DFT results

1. Ti solute at the Cu Σ5(210)[001] STGB (fcc), replacing Cu, 3.5 solute atoms per nm²: r²SCAN (remark: the solute changed the boundary's structure) nearest-neighbour Ti–Cu spacing (minimum) 2.48 Å, QTAIM (Bader) atomic charge of the Ti solute 1.44 e, change in grain boundary normal expansion with respect to the clean boundary -0.01 Å